First-principles data

compound & symmetry & case & theory & remark & result & observed \\
\hline
Heusler ScPd2Sn & Fm-3m & Ta substituting for Sc, 1 in 8 & AM05 & doubtful: it includes the strain energy of another functional's geometry & substitution energy E$_{sub}$ 2.08 eV & - \\
Ti$_2$Ag & I4/mmm, #139 & (101) facet, 11.3 Å thick film & HISS & - & calculated electronic band gap 0.00 eV & - \\
MoBiF$_6$ & R$\bar{3}$, #148 & - & MS-B86bl & - & calculated max. energy gap near E$_F$ 2.050 eV; calculated gap between the highest occupied and lowest unoccupied levels 2.050 eV & - \\
ordered InAs$_{0.2}$Sb$_{0.8}$ & Imm2, #44 & (010) facet, 11.4 Å thick film & DFT (PBEsol) & - & ionization energy 4.59 eV & - \\
HfNbTi$_2$O$_8$ & C222, #21 & neutral interstitial O ($\mathrm{O_{i}}$), 36-atom cell, μ$_i$ = μ$_i$(pure element) & r2SCAN meta-GGA & - & defect formation enthalpy ΔH$_f$ -2.35 eV & - \\
Cs2NiBr5 & I4mm & - & DFT (PBEsol) & without LO-TO splitting & ω$_{max}$(Γ) 282 1/cm & - \\
LaN2 & C2/c & - & DFT (PBEsol) & - & formation enthalpy -1.04 eV per atom & - \\
SnPd$_7$Te$_8$ & P3m1, #156 & dopants close together & r2SCAN meta-GGA & - & electronic density of states near the Fermi level (within about 0.4 eV) 0.518 states/eV per atom & - \\
Ti$_2$AlN & P6$_3$/mmc, #194 & (10$\bar{1}$0) facet, 7.7 Å thick film & DFT (PBEsol) & - & calculated electronic band gap 0.00 eV & bulk Ti2AlN (MAX phase, P63/mmc): band gap 0 eV (a metal, no gap) \\
Y$_3$CuSiS$_7$ & P6$_3$, #173 & - & MACE-MPA-0+D3(BJ) (machine-learned potential) & - & formation enthalpy -1.69 eV per atom & - \\
AgInSe2 & Pna21 & (100) surface, 3.7 Å film & r2SCAN+rVV10 & - & ionization energy 5.85 eV & - \\
TiV5W6 & Immm & (001) surface, 13.0 Å film & r2SCAN+SOC & - & work function φ 4.94 eV & - \\